DFT results

| Crystal | Symmetry | System | Method | Highest power factor over relaxation time (300 K) [×10¹⁰ W/(m K² s)] | Highest power factor over relaxation time (600 K) [×10¹⁰ W/(m K² s)] | Highest power factor over relaxation time (900 K) [×10¹⁰ W/(m K² s)] |
|---|---|---|---|---|---|---|
| Mg₂CdTeSe₂ | Cmc2₁, #36 | hole-type charge carriers | HSE06 with spin–orbit coupling | 7.3 | 16 | 21 |